Computed values

With DFT-HSE06, we obtain for C22H24CuN6O10 [P-1, no. 2] a calculated band-gap energy of 4.10 eV.
With DFT-r2SCAN, we obtain for the Ti-Co-Ga compound Ti3Co2Ga4 [C2/m, no. 12] a dNN(Co–Ga) of 2.36 Å and a dNN(Ti–Ga) of 2.67 Å.
Calculations on Fr2AgAmI6 [Fm-3m] with r²SCAN+rVV10 yield a net spin moment of 0.60 μB per atom.
With DFT-r2SCAN, we obtain for Zr4NiIr [I422] a DOS at the Fermi level of 1.20 per eV per atom.